Calculated properties

Ba5Si2N6 [P212121], (001) surface, ending in Ba over BaN, from the bulk band edges | DFT (r2SCAN) (remark: The ionisation energy lies outside the usual range, so it may be wrong) | conduction band minimum below the vacuum level: -0.6 eV
In1 O9 Ta3 [P2_1/m], (102) surface, terminated by 2 O over O, from the bulk band edges | hybrid DFT (HSE06) | conduction band minimum below the vacuum level: 3.7 eV
simmonsite Na2LiAlF6, (001) surface, terminated by 2 F over LiAl, from the bulk band edges | DFT (r2SCAN) | conduction band minimum below the vacuum level: 0.5 eV
AgAuF5 [P-1], (010) surface, ending in half a plane of Au over F, from the bulk band edges | DFT (r2SCAN) | conduction band minimum below the vacuum level: 7.7 eV
Mn1 Se4 Zn3 [I-42m], (110) surface, terminated by ZnMnSe2 over Zn2Se2, from the bulk band edges | DFT (r2SCAN) | conduction band minimum below the vacuum level: 3.9 eV
Ba1 F7 Nb1 [P2_1/m], (010) surface, terminated by F over F and BaNbF3, from the bulk band edges | DFT (r2SCAN) | conduction band minimum below the vacuum level: 4.1 eV
Cs3HgBr5 [Pnma], (001) surface, ending in Br over Cs, from the bulk band edges | hybrid DFT (HSE06) | conduction band minimum below the vacuum level: 3.0 eV
Ag1 La1 S1 Te1 [R-3m], (10-17) surface, terminated by Ag over La, from the bulk band edges | hybrid DFT (HSE06) | conduction band minimum below the vacuum level: 2.5 eV
Co1 O5 Zn4 [P3m1], (10-10) surface, terminated by Zn3Co2O5 over Zn5O5, from the bulk band edges | r2SCAN+U | conduction band minimum below the vacuum level: 4.7 eV
B2 Cl1 La1 O4 [P-1], (011) surface, terminated by O over BO, from the bulk band edges | hybrid DFT (HSE06) | conduction band minimum below the vacuum level: 1.4 eV
Ag1 Ge1 O5 Ta1 [C2/c], (001) surface, terminated by half a plane of AgGeO over O, from the bulk band edges | DFT (r2SCAN) | conduction band minimum below the vacuum level: 4.5 eV
As2 O9 Zr2 [C2/m], (001) surface, terminated by ZrO3 over OAs, from the bulk band edges | hybrid DFT (HSE06) | conduction band minimum below the vacuum level: 1.4 eV
α-MnMoO4-type CrVO4 [C2/m], (110) surface, ending in O over O and Cr, from the bulk band edges | hybrid DFT (HSE06) | conduction band minimum below the vacuum level: 3.8 eV
mercuric oxide [P3_221], (11-20) surface, terminated by O over 2 Hg, from the bulk band edges | r2SCAN+rVV10 | conduction band minimum below the vacuum level: 5.3 eV
Sr3(BO3)P [P63/mmc], (11-24) surface, ending in O over Sr, from the bulk band edges | DFT (r2SCAN) | conduction band minimum below the vacuum level: -0.3 eV
B1 Na2 O5 U1 [Cmcm], (001) surface, terminated by half a plane of Na over O, from the bulk band edges | hybrid DFT (HSE06) | conduction band minimum below the vacuum level: 1.0 eV
Ge2SeS3 [Cm], (40-1) surface, ending in S over Se, from the bulk band edges | r2SCAN+rVV10 | conduction band minimum below the vacuum level: 4.5 eV
SrLaGaS4 [P21/m], (011) surface, ending in S over Sr, from the bulk band edges | r2SCAN+rVV10 | conduction band minimum below the vacuum level: 3.1 eV
Ba2 Ca1 Ir1 O6 [Fm-3m], (100) surface, terminated by CaIrO4 over O, from the bulk band edges | DFT (r2SCAN) | conduction band minimum below the vacuum level: 4.1 eV
Ag1 K2 S4 Ta1 [Fddd], (010) surface, terminated by 2 S over K2AgTa, from the bulk band edges | hybrid DFT (HSE06) | conduction band minimum below the vacuum level: 2.8 eV
ordered Cd0.5Zn0.5S [I-42d], (102) surface, terminated by S over Cd2Zn2S2, from the bulk band edges | DFT (r2SCAN) | conduction band minimum below the vacuum level: 4.3 eV
molybdenum trioxide [Cmcm], (010) surface, terminated by 2 O over Mo, from the bulk band edges | hybrid DFT (HSE06) | conduction band minimum below the vacuum level: 6.3 eV [experiment: MoO3 (Pnma): electron affinity = 6.4 eV]
K2AgBi [Cmcm], (110) surface, ending in K over Bi, from the bulk band edges | r2SCAN+rVV10 | conduction band minimum below the vacuum level: 1.6 eV
Cu2MoO4 [Fddd], (001) surface, ending in Cu over 2 O, from the bulk band edges | DFT (r2SCAN) | conduction band minimum below the vacuum level: 3.8 eV
barium yttrium oxide [Fd-3m], (100) surface, terminated by half a plane of Ba over 2 O, from the bulk band edges | DFT (r2SCAN) | conduction band minimum below the vacuum level: 0.6 eV
P4 S13 V2 [P-1], (10-1) surface, terminated by 7 S over 2 S, from the bulk band edges | r2SCAN+rVV10 | conduction band minimum below the vacuum level: 5.0 eV
F6 Sr1 V1 [P-1], (1-10) surface, terminated by F over F and F, from the bulk band edges | r2SCAN+U | conduction band minimum below the vacuum level: 6.1 eV
As4 Sr3 [Fdd2], (100) surface, terminated by 2 As over 3 Sr, from the bulk band edges | hybrid DFT (HSE06) | conduction band minimum below the vacuum level: 3.0 eV
Bi4 Nb2 O11 [P-1], (010) surface, terminated by BiO over O, from the bulk band edges | DFT (r2SCAN) | conduction band minimum below the vacuum level: 3.0 eV
Ba1 Mo2 O8 Zn1 [P-3m1], (10-12) surface, terminated by half a plane of O over half a plane of O and MoO2, from the bulk band edges | hybrid DFT (HSE06) | conduction band minimum below the vacuum level: 2.8 eV
Mg1 O10 P2 V2 [P2_1/c], (010) surface, terminated by half a plane of O over V, from the bulk band edges | r2SCAN+U | conduction band minimum below the vacuum level: 4.2 eV
C7H9BrCuN [C2/c], (100) surface, terminated by Cu over H, from the bulk band edges | hybrid DFT (HSE06) | conduction band minimum below the vacuum level: 2.5 eV